Simulation summary

With transition-state theory on optB88-vdW//r2SCAN+rVV10, we obtain for tricarbonyl(trimethylenemethane)ruthenium adsorbed on a full inhibitor layer of CF3COOH (bound by CF3COOH → C2O2F3* + ½ H2; 6.1 per nm²), less one molecule per cell, on clean copper (111) surface (cell footprint 1.48 nm²) (remark: not checked against measurements; with estimated vibrations) a kB T² d ln k_des/dT for molecular desorption at 250 °C of 0.74 eV, a 150 °C rate constant for desorption as the intact molecule, as log10(k/s⁻¹) of 8.7, a 250 °C rate constant for desorption as the intact molecule, as log10(k/s⁻¹) of 10.4 and a 350 °C rate constant for desorption as the intact molecule, as log10(k/s⁻¹) of 11.6. With transition-state theory on optB88-vdW//r2SCAN+rVV10, we obtain for MoCl5 adsorbed on a full inhibitor layer of aniline (bound by aniline + OH* → C6H6N* + H2O; 2.3 per nm²), less one molecule per cell, on hydroxylated m-ZrO2(-111) with 4.5 bridging OH/nm² (cell footprint 1.33 nm²) (remark: not checked against measurements; with estimated vibrations) a kB T² d ln k_des/dT for molecular desorption at 400 °C of 2.27 eV, a 250 °C rate constant for desorption as the intact molecule, as log10(k/s⁻¹) of -4.1, a 400 °C rate constant for desorption as the intact molecule, as log10(k/s⁻¹) of 0.8 and a 550 °C rate constant for desorption as the intact molecule, as log10(k/s⁻¹) of 3.9. With transition-state theory on ωB97M-V//r2SCAN+rVV10, we obtain for butyl(dimethylamino)dimethylsilane adsorbed on amorphous HfO2 with 6.7 OH per 100 Å² of surface (cell footprint 1.19 nm²) (remark: not checked against measurements; crowded by its periodic images; one patch of a glass that a learned potential made) a kB T² d ln k_des/dT for molecular desorption at 250 °C of 1.47 eV, a 150 °C rate constant for desorption as the intact molecule, as log10(k/s⁻¹) of 2.8, a 250 °C rate constant for desorption as the intact molecule, as log10(k/s⁻¹) of 6.2, a 350 °C rate constant for desorption as the intact molecule, as log10(k/s⁻¹) of 8.4 and a 450 °C rate constant for desorption as the intact molecule, as log10(k/s⁻¹) of 10.1. With transition-state theory on optB88-vdW//r2SCAN+rVV10, we obtain for bis(ethylcyclopentadienyl)ruthenium adsorbed on a full inhibitor layer of trimethylamine (bound by NMe3 → C3H8N* + ½ H2; 3.2 per nm²) on clean ruthenium (0001) surface (cell footprint 1.57 nm²) (remark: not checked against measurements; with estimated vibrations) a kB T² d ln k_des/dT for molecular desorption at 250 °C of 0.83 eV, a 150 °C rate constant for desorption as the intact molecule, as log10(k/s⁻¹) of 8.3, a 250 °C rate constant for desorption as the intact molecule, as log10(k/s⁻¹) of 10.2 and a 350 °C rate constant for desorption as the intact molecule, as log10(k/s⁻¹) of 11.5. Calculations on (diisopropylamino)silane adsorbed on a full inhibitor layer of (dimethylamino)trimethylsilane (bound by SiMe3(NMe2) → SiC5H14N* + ½ H2; 2.0 per nm²), less one molecule per cell, on clean tungsten (110) surface (cell footprint 1.48 nm²) with transition-state theory on r2SCAN+rVV10 (remark: not checked against measurements; with estimated vibrations) yield a kB T² d ln k_des/dT for molecular desorption at 250 °C of 3.64 eV, a log10 of the attempt frequency for molecular desorption in s⁻¹ at 250 °C of 18.7, a 150 °C rate constant for desorption as the intact molecule, as log10(k/s⁻¹) of -24.6, a 250 °C rate constant for desorption as the intact molecule, as log10(k/s⁻¹) of -16.3 and a 350 °C rate constant for desorption as the intact molecule, as log10(k/s⁻¹) of -10.7. With transition-state theory on ωB97M-V//r2SCAN+rVV10, we obtain for (dimethylamino)dimethyl(3,3,3-trifluoropropyl)silane adsorbed on methylated a-SiO2 representing SiOCH, with surface densities of 2.8 nm⁻² for Si-CH3 and 1.4 nm⁻² for OH (cell footprint 1.45 nm²) (remark: not checked against measurements; one patch of a glass that a learned potential made; the slab may have a lower form) a kB T² d ln k_des/dT for molecular desorption at 250 °C of 0.82 eV, a 150 °C rate constant for desorption as the intact molecule, as log10(k/s⁻¹) of 9.1, a 250 °C rate constant for desorption as the intact molecule, as log10(k/s⁻¹) of 11.0, a 350 °C rate constant for desorption as the intact molecule, as log10(k/s⁻¹) of 12.2 and a 450 °C rate constant for desorption as the intact molecule, as log10(k/s⁻¹) of 13.1. Calculations on HfCl4 adsorbed on a full inhibitor layer of bis(dimethylamino)dimethylsilane (bound by SiMe2(NMe2)2 + H* → SiC4H12N* + C2H7N; 2.0 per nm²) on β-Si3N4(0001) with 6.0 OH/nm² and 6.0 NH/nm² (cell footprint 1.50 nm²) with transition-state theory on rev-vdW-DF2//r2SCAN+rVV10 (remark: not checked against measurements; the slab has a lower form; with estimated vibrations) yield a kB T² d ln k_des/dT for molecular desorption at 250 °C of 0.66 eV, a 150 °C rate constant for desorption as the intact molecule, as log10(k/s⁻¹) of 10.2, a 250 °C rate constant for desorption as the intact molecule, as log10(k/s⁻¹) of 11.7 and a 350 °C rate constant for desorption as the intact molecule, as log10(k/s⁻¹) of 12.7. With transition-state theory on optB88-vdW//r2SCAN+rVV10, we obtain for MoOCl4 adsorbed on a full inhibitor layer of butylphosphonic acid (bound by BuPO3H2 → PC4H10O3* + ½ H2; 5.6 per nm²), less one molecule per cell, on bare TiN(100) slab (cell footprint 1.78 nm²) (remark: not checked against measurements; each molecule is taken to wait as the bound ion; the adsorbed precursor is ionized, so this holds only at about one per cell; with estimated vibrations) a kB T² d ln k_des/dT for molecular desorption at 400 °C of 1.65 eV, a 250 °C rate constant for desorption as the intact molecule, as log10(k/s⁻¹) of 0.6, a 400 °C rate constant for desorption as the intact molecule, as log10(k/s⁻¹) of 4.2 and a 550 °C rate constant for desorption as the intact molecule, as log10(k/s⁻¹) of 6.4. Calculations on HfCl4 adsorbed on a full inhibitor layer of ethanol (bound by EtOH + OH* → C2H5O* + H2O; 4.1 per nm²), less one molecule per cell, on amorphous TiO2 with 4.1 OH per 100 Å² of surface (cell footprint 1.46 nm²) with transition-state theory on r2SCAN+rVV10 (remark: not checked against measurements; one patch of a glass that a learned potential made; with estimated vibrations) yield a kB T² d ln k_des/dT for molecular desorption at 250 °C of 2.09 eV, a log10 of the attempt frequency for molecular desorption in s⁻¹ at 250 °C of 17.8, a 150 °C rate constant for desorption as the intact molecule, as log10(k/s⁻¹) of -7.1, a 250 °C rate constant for desorption as the intact molecule, as log10(k/s⁻¹) of -2.3 and a 350 °C rate constant for desorption as the intact molecule, as log10(k/s⁻¹) of 0.9. With transition-state theory on HSE06-D3(BJ)//r2SCAN+rVV10, we obtain for Mo(CO)6 adsorbed on a full inhibitor layer of benzenethiol (bound by PhSH + OH* → C6H5S* + H2O; 2.7 per nm²), less one molecule per cell, on amorphous Al2O3 with 7.2 OH per 100 Å² of surface (cell footprint 1.11 nm²) (remark: not checked against measurements; a better pose may have been missed; one patch of a glass that a learned potential made; the slab has a lower form; with estimated vibrations) a kB T² d ln k_des/dT for molecular desorption at 250 °C of 0.68 eV, a 150 °C rate constant for desorption as the intact molecule, as log10(k/s⁻¹) of 9.5, a 250 °C rate constant for desorption as the intact molecule, as log10(k/s⁻¹) of 11.0 and a 350 °C rate constant for desorption as the intact molecule, as log10(k/s⁻¹) of 12.1. With transition-state theory on rev-vdW-DF2//r2SCAN+rVV10, we obtain for MoCl5 adsorbed on a full inhibitor layer of butanal (bound by butanal → C4H7O* + H*; 3.8 per nm²) on clean C54-TiSi2(001) surface (cell footprint 1.57 nm²) (remark: not checked against measurements; the inhibitors move aside, over an unknown barrier; the slab has a lower form; with estimated vibrations) a kB T² d ln k_des/dT for molecular desorption at 400 °C of 2.35 eV, a 250 °C rate constant for desorption as the intact molecule, as log10(k/s⁻¹) of -3.3, a 400 °C rate constant for desorption as the intact molecule, as log10(k/s⁻¹) of 1.7 and a 550 °C rate constant for desorption as the intact molecule, as log10(k/s⁻¹) of 4.9. With transition-state theory on r2SCAN+rVV10, we obtain for tris(acetylacetonato)ruthenium adsorbed on amorphous MoO3 with 4.1 OH/nm² (model of the native oxide on Mo) (cell footprint 1.46 nm²) (remark: not checked against measurements; an electron probably moves on adsorption; one patch of a glass that a learned potential made; the adsorbed molecule is an ion) a kB T² d ln k_des/dT for molecular desorption at 250 °C of 1.70 eV, a log10 of the attempt frequency for molecular desorption in s⁻¹ at 250 °C of 19.8, a 150 °C rate constant for desorption as the intact molecule, as log10(k/s⁻¹) of -0.4, a 250 °C rate constant for desorption as the intact molecule, as log10(k/s⁻¹) of 3.5, a 350 °C rate constant for desorption as the intact molecule, as log10(k/s⁻¹) of 6.1 and a 450 °C rate constant for desorption as the intact molecule, as log10(k/s⁻¹) of 7.9. Calculations on tricarbonyl(trimethylenemethane)ruthenium adsorbed on clean cobalt (0001) surface (cell footprint 0.84 nm²) with transition-state theory on r2SCAN+rVV10 (remark: the adsorbed molecule has a nearly broken bond) yield a kB T² d ln k_des/dT for molecular desorption at 250 °C of 3.06 eV, a log10 of the attempt frequency for molecular desorption in s⁻¹ at 250 °C of 18.6, a 150 °C rate constant for desorption as the intact molecule, as log10(k/s⁻¹) of -17.8, a 250 °C rate constant for desorption as the intact molecule, as log10(k/s⁻¹) of -10.9, a 350 °C rate constant for desorption as the intact molecule, as log10(k/s⁻¹) of -6.1 and a 450 °C rate constant for desorption as the intact molecule, as log10(k/s⁻¹) of -2.8. With transition-state theory on rev-vdW-DF2//r2SCAN+rVV10, we obtain for bis(2,4-dimethylpentadienyl)ruthenium adsorbed on 2×1-reconstructed Si(100) with both atoms of each dimer terminated by one H apiece (cell footprint 1.18 nm²) (remark: not checked against measurements; crowded by its periodic images) a kB T² d ln k_des/dT for molecular desorption at 250 °C of 0.47 eV, a 150 °C rate constant for desorption as the intact molecule, as log10(k/s⁻¹) of 11.8 and a 250 °C rate constant for desorption as the intact molecule, as log10(k/s⁻¹) of 12.9.